compound & symmetry & system & functional & remark & result & expt. \\
\hline
baddeleyite TiO$_{2}$ & - & +2% uniaxial strain along [010] & DFT (r2SCAN) & - & electron effective mass m* 1.71 m_e & unstrained TiO2 (anatase, I41/amd): electron mass = 1 m_e (smallest effective mass, slightly oxygen-deficient) \\
LuAlLa$_{2}$O$_{6}$ & Pm & - & DFT (r2SCAN) & - & electron effective mass m* 0.55 m_e & - \\
CuPdLa$_{2}$Si$_{4}$ & Amm2 & - & MACE-MPA-0 (machine-learned potential) & without LO-TO splitting & highest optical phonon frequency at Γ 343 cm-1 & - \\
Al$_{4}$NP$_{2}$Sb & Ima2 & - & hybrid DFT (HSE06) & - & near-Fermi-level density of states (DOS, window half-width ≈ 0.4 eV) 0.144 states/eV per atom & - \\